Simulation summary

Q: What does DFT (r2SCAN) give for Y2Cd14Zn3 (space group R-3m, rhombohedral) (nonmagnetic calculation)?
A: The energy of formation is -0.15 eV per atom.

Q: What does DFT (r2SCAN) give for NaCaCo2O4 (space group P2/m, monoclinic)?
A: The energy of formation is -1.79 eV per atom.

Q: What does DFT (r2SCAN) give for Nb5Ge3 (space group I4/mcm)?
A: The energy of formation is -0.54 eV per atom.

Task: estimate the r2SCAN+rVV10 result for Zn3SbBr3 (space group Pmm2).
Answer: energy of formation -0.62 eV per atom

Q: What does r2SCAN+rVV10 give for Mg2PtZn (space group Fm-3m)?
A: The energy of formation is -0.52 eV per atom.

Task: estimate the DFT (r2SCAN) result for SrMgSnS4 (space group I-4, tetragonal).
Answer: energy of formation -1.37 eV per atom

Task: estimate the r2SCAN+rVV10 result for Sr2SiS4 (space group P2_1, monoclinic).
Answer: energy of formation -1.84 eV per atom

Q: What does r2SCAN+rVV10 give for Cs2PbGeBr6 (space group P-3m1)?
A: The energy of formation is -1.32 eV per atom.

Q: What does DFT (r2SCAN) give for NaAuSe (space group Cmcm)?
A: The energy of formation is -0.72 eV per atom.

Task: estimate the r2SCAN+rVV10 result for TlSbCl6 (space group R-3, rhombohedral).
Answer: energy of formation -1.05 eV per atom

Q: What does DFT (r2SCAN) give for RaTa2O6 (space group P-31m, trigonal)?
A: The energy of formation is -3.24 eV per atom.

Q: What does r2SCAN+rVV10 give for KLuBeS3 (space group Cmcm, orthorhombic)?
A: The energy of formation is -1.80 eV per atom.

Task: estimate the DFT (r2SCAN) result for SrNiAsH2 (space group P63/mmc).
Answer: energy of formation -0.62 eV per atom

Task: estimate the vdW-DF3-opt2 result for ordered SnSe0.5S0.5 (space group Pmn2_1, orthorhombic).
Answer: energy of formation -0.50 eV per atom

Q: What does r2SCAN+rVV10 give for LiBe2F5 (space group C2, monoclinic)?
A: The energy of formation is -3.38 eV per atom.

Q: What does DFT (r2SCAN) give for Cs2KTlF6 (space group Fm-3m, cubic)?
A: The energy of formation is -2.69 eV per atom.